Computed values

The (11-20) surface of NaPdO6I [P312] (7.7 Å film) was studied in r2SCAN meta-GGA, where its surface energy γ equals 1.55 J/m². Within DFT (PBEsol), SrFeO₆I [P312] (remark: not the ground state) is found to have a highest spin magnetic moment among all atomic sites of 3.889 Bohr magnetons.